Simulation summary

When Siᵢ in CaSi₂ (R3̄m, #166) (Si-Si dumbbell on the Si site, approximately along ⟨010⟩) is calculated with PBEsol + dilute-defect thermodynamics with r2SCAN vibrations (remark: not checked against measurements), the log10 of the equilibrium concentration per lattice site at 400 °C (stoichiometric crystal) is -10.7, the log10 of the equilibrium concentration per lattice site at 400 °C (0.2 at.% excess Ca) is -15.6 and the log10 of the equilibrium concentration per lattice site at 400 °C (0.2 at.% excess Si) is -8.8.